Compound	Space group	System	Method	Remark	Result
Ta₂W₃	R3̄m	ε_[0001] = -3%, uniaxial	vdW-DF-cx	-	mean density of states in a window of roughly ±0.2 eV centred on EF 0.511 states/eV per atom; elastic strain energy 14.89 meV per atom; uniaxial stress (tension positive) -10.16 GPa
Mg₃HfAu₄	P4/mmm	-	OFR2	-	mean density of states in a window of roughly ±0.2 eV centred on EF 0.463 states/eV per atom
Mg₆Si₂NF	Fm3̄m	(111) in-plane biaxial strain of -0.8%	DFT-r2SCAN	-	cell parameter a 8.489 Å; calculated density 2.552 g/cm3; average nearest-neighbor distance ⟨dNN⟩ 2.253 Å; shortest Si nearest-neighbour distance 2.990 Å; distance from Si to its farthest first-shell neighbor 3.016 Å; strain perpendicular to the (111) plane 0.427 %
Ba₂CuCd₄Al₃	P4̄m2	-	LAK	-	calculated bandgap 0.00 eV
V₅Pd₇	C2/m	-	DFT-PBEsol	-	cell parameter a 8.586 Å; b-axis length 3.786 Å; c-axis lattice parameter 10.75 Å; calculated density 10.03 g/cm3; average nearest-neighbor distance ⟨dNN⟩ 2.627 Å; cell angle beta (conventional cell) 108.7 °
CdClI	P21/m	+2.4% uniaxial strain along [001]	rev-vdW-DF2	-	electron effective mass 0.28 m0
CaSnC₂O₆	R3̄	under biaxial strain of +3% in the (0001) plane, other dimensions fixed	DFT-HSE06	doubtful	electron effective mass 1.25 m0
NiCuF₆	R3̄	-	DFT-PBEsol	-	ΔHf -1.49 eV per atom
Li₃AgSc₈Ni₄	I4/mmm	-	vdW-DF3-opt2	-	mean density of states in a window of roughly ±0.4 eV centred on EF 0.872 states/eV per atom
ScB₃N₄	Amm2	-	DFT-HSE06	doubtful: it includes the strain energy of another functional's geometry	ΔHf -0.84 eV per atom
Na2BaSrB2O6	Cm	-	DFT-PBEsol	-	electron effective mass 0.51 m0
Fe₃Pd	Immm	-	WC	doubtful: it includes the strain energy of another functional's geometry	ΔHf 0.06 eV per atom
L10 CoPt	P4/mmm	ε_[001] = -0.5%, uniaxial	DFT-PBEsol	-	mean ε_trans 0.157 %
VPdSi	Pnma	-	DFT (LDA)	doubtful: it includes the strain energy of another functional's geometry	ΔHf -0.54 eV per atom
rhombohedral double perovskite Ba₂BiTaO₆	-	at 3 GPa	DFT-PBEsol	-	relative change in volume ΔV/V0 -2.119 %
MoPt₅Cu₄	P4/mmm	-	DFT-PBEsol	-	mean density of states in a window of roughly ±0.2 eV centred on EF 0.778 states/eV per atom
In₂GaAlN₄	Amm2	-	AK13	-	calculated smallest direct gap 1.458 eV
α-tantalum hemicarbide	-	+2.25% shear deformation between [11̄00] and [0001]	DFT-PBEsol	-	avg. Fermi velocity vF 4.030 10⁵ m/s; elastic strain energy 2.749 meV per atom; shear stress 2.737 GPa
YAu₂Ga₂	P4/nmm	-	SevenNet-0 (machine-learned potential)	without LO-TO splitting	highest phonon wavenumber at q = 0 (without LO–TO splitting) 221 cm^-1
TiNiAl₃	P3m1	same cell size and shape as TiAgAl₃	DFT-PBEsol	-	R(589 nm) 41.86 %; refractive index at 589 nm 3.264; imaginary part of the refractive index at 589 nm 2.068; refractive index at 193 nm 0.793; imaginary part of the refractive index at 193 nm 2.366
trigonal barium disilicide	P3̄m1	ε_[112̄0] = +1.6%, uniaxial	rSCAN	-	mean density of states in a window of roughly ±0.2 eV centred on EF 0.290 states/eV per atom; avg. Fermi velocity vF 5.797 10⁵ m/s
AgCr₄MnSe₈	F4̄3m	(001) in-plane biaxial strain of -0.8%	DFT-r2SCAN	-	magnetic moment per atom 1.14 μB per atom
Mg3Hg3S2Te4	P3m1	-	DFT-r2SCAN	-	atomic volume 31.0 Å^3/atom
PtCuO₂	R3̄m	-	SevenNet-0 (machine-learned potential)	-	Hill shear modulus 52.51 GPa; E_Hill 141.3 GPa; second-order elastic constant C11 165.5 GPa; second-order elastic constant C12 113.2 GPa; second-order elastic constant C13 86.96 GPa; second-order elastic constant C33 635.1 GPa